DFT results

compound; symmetry; functional; result
1T-PtS₂; P3̄m1; r²SCAN+rVV10; "elastic constant C11 212 GPa; elastic constant C12 64.3 GPa; elastic constant C13 27.1 GPa; elastic constant C33 23.4 GPa; elastic constant C44 25.7 GPa; elastic constant C14 -15.6 GPa"
Nd2Te4O11; C2/c; r²SCAN shifted to the HSE06 gap; "long-wavelength index of refraction 2.06; high-frequency relative permittivity 4.24; optical constant n at 589 nm 2.11; long-wavelength birefringence 0.220; Δn at 589 nm 0.246; νd 27"
B1 Mn1 W1; Pmma; DFT (r2SCAN); magnetization M 0.0 Bohr magnetons per atom
B2 Ir1 Mo2; P4/mbm; DFT (r2SCAN); "imaginary part of the interband dielectric function at 3 eV 26; imaginary part of the interband dielectric function at 5 eV 12"
Cr2Se9; C2/c; r²SCAN+rVV10; V/N 25 A^3/atom
Ag1 Cl6 Cs2 Ru1; Fm3̄m; hybrid DFT (HSE06); largest magnitude of the magnetisation integrated over one Ru-centred atomic sphere 0.78 Bohr magnetons
Cu1 K1 O4 P1; Pbca; r²SCAN shifted to the HSE06 gap; "na(589 nm) 1.72; b-axis refractive index at 589 nm 1.62; refractive index along the c axis at 589 nm 1.68"
C₁₂H₁₂CoN₁₀O₁₀S₂; P1̄; r²SCAN+rVV10 shifted to the HSE06 gap; "lowest photon energy with direct absorption coefficient α_dir ≥ 1 μm⁻¹ 5.38 eV; computed onset energy in excess of the band gap Eg 1.14 eV; lowest photon energy with direct absorption coefficient α_dir ≥ 10 μm⁻¹ 6.70 eV; α_dir(589 nm) 0.00 per μm; η_max of an ideal 0.5 μm thick solar cell (direct transitions only) 0.0 %"
Ag1 Al2 Ir2 Mn1 Ti2; P4̄m2; DFT (r2SCAN); B0 205 GPa
CaZrSiO5; C2/c; DFT (r2SCAN); "electron effective mass mn* (density of states) 1.3 m_e; effective density of states for electrons at room temperature 3.8e+19 cm⁻³; E_CB2 − E_CB1 0.40 eV; hole effective mass 1.6 m_e; m*_DOS,h 8.5 m_e; effective valence band density of states (300 K) 6.3e+20 cm⁻³"
SrCa4La; P4/mmm; DFT (r2SCAN); "Sr 4d projected DOS at the Fermi level (states/eV per Sr atom) 0.82; Ca 3d projected DOS at the Fermi level (states/eV per Ca atom) 0.55; La 5d projected DOS at the Fermi level (states/eV per La atom) 1.07; La 4f projected DOS at the Fermi level (states/eV per La atom) 0.13"
Fe2 O9 Sr3 Zr1; P3̄m1; r²SCAN+U; "elastic constant C11 289 GPa; elastic constant C12 97.8 GPa; elastic constant C13 96.7 GPa; elastic constant C33 284 GPa; elastic constant C44 92.4 GPa; elastic constant C14 4.1 GPa"
Cl6 Ru1 Zn1; C2/m; r²SCAN+rVV10; "m*_DOS,h 7.9 m_e; effective valence band density of states (300 K) 5.6e+20 cm⁻³; energy separation to the next valence band of the same spin 0.44 eV"
C9H13N5O6; P-1; r²SCAN+rVV10 shifted to the HSE06 gap; "long-wavelength index of refraction 1.84; high-frequency relative permittivity 3.39; optical constant n at 589 nm 1.95; long-wavelength birefringence 0.578; Δn at 589 nm 0.748; νd 8.1"
ZnHSe; C2/m; r²SCAN+rVV10 shifted to the HSE06 gap; "long-wavelength index of refraction 2.16; high-frequency relative permittivity 4.69; optical constant n at 589 nm 2.27; long-wavelength birefringence 0.159; Δn at 589 nm 0.202; νd 15"
In4 Pt1 Y1; Cmcm; DFT (r2SCAN); density of states at the Fermi energy 0.23 per eV per atom